Calculations on a (0001) slab of hexagonal germania (7.7 Å thick layer) with HSE06@PBE yield an electron affinity of 5.4 eV. Calculations on the (010) surface of InGaS3 (space group Cc) (10.0 Å film) with PBEsol yield an electron affinity of 5.1 eV. Calculations on a (11-20) slab of ordered Cs₀.₅K₀.₅Br (space group R-3m) (7.5 Å thick layer) with SCAN yield an electron affinity of 1.3 eV. With PBE, we obtain for a (11-20) slab of AlBN₂ (space group R3m) (14.2 Å thick layer) (remark: doubtful: the cells may differ in a second way, such as a distortion that only some of them made, so their differences needn't come from the stated change) an electron affinity of 2.4 eV.